Calculated properties

| Crystal | Symmetry | Theory | Remark | Energy of formation [eV per atom] |
|---|---|---|---|---|
| VNbCN | R-3m | PBEsol | - | -0.9 |
| Cd2Zn3S4Se | I-4m2 | vdW-DF2 | - | -0.8 |
| Sr3AsSb | Pmmn | SevenNet-0 (machine-learned potential) | - | -1.1 |
| Rb2AgZrOF5 | I4mm | SevenNet-l3i5 (machine-learned potential) | - | -2.8 |
| Pt5Ag3 | Cmmm | HSE06 | - | 0.0 |
| Ti2Ge | P4/nmm | vdW-DF-cx | doubtful: it includes the strain energy of another functional's geometry | -0.6 |
| LiTa3O8 | Cm | SCAN+rVV10 | - | -3.0 |
| BaPbMo2O6 | Fm-3m | HSE06 | - | -1.9 |
| Sc2ZrN3 | Immm | PET-OMAD-S (machine-learned potential) | - | -2.1 |
| AcZn2VN4 | I-42m | MACE-MPA-0+D3(BJ) (machine-learned potential) | - | -0.8 |
| Au3NbTe4 | P-43m | SCAN | doubtful: it includes the strain energy of another functional's geometry | -0.4 |
| ScZrSi2Bi2 | P4mm | r²SCAN+SOC | - | -0.4 |
| Sc2Ru3Pt | R-3m | r2SCAN | - | -0.6 |
| CdPbSe2 | Pmc2_1 | PBEsol | - | -0.4 |
| PdCuAl2 | P4/mmm | PET-OMAD-S (machine-learned potential) | - | -0.5 |
| SnCd4Se5 | I-4 | PBEsol | - | -0.5 |
| Pt3AuInSn | P3m1 | PBEsol | - | -0.3 |
| SrCo2Ge2 | I4/mmm | BEEF-vdW | - | -0.4 |
| Cd6Te5S | I222 | PBEsol | - | -0.3 |
| CdHg2ZnTe3S | Pm | MACE-MPA-0 (machine-learned potential) | - | -0.3 |
| Au5In | P4/mmm | HSE06 | - | -0.1 |
| Pd7Zn | I4/mmm | r2SCAN | - | -0.2 |
| Ta4SiC2As | P-6m2 | vdW-DF2 | - | -0.4 |
| Ga3Al2P3As2 | Imm2 | HSE06 | - | -0.6 |
| MgGa2SiN4 | I-42m | PET-OMAD-S+D3(BJ) (machine-learned potential) | - | -1.0 |
| RbZnCdBO3Cl2 | R3 | MACE-MPA-0 (machine-learned potential) | - | -1.9 |
| HfTaNbIr | F-43m | optB88-vdW | - | -0.5 |
| K2CuAs | Cmcm | optB88-vdW | - | -0.5 |
| VNbC2 | I41/amd | HSE06 | doubtful: it includes the strain energy of another functional's geometry | -0.5 |
| SnSi7Ge2 | Cm | PET-OMAD-S (machine-learned potential) | - | 0.0 |
| GdNi4Sn | Cmmm | PBEsol | - | -0.4 |
| Cu2CdSnSSe3 | Cm | PBEsol | - | -0.4 |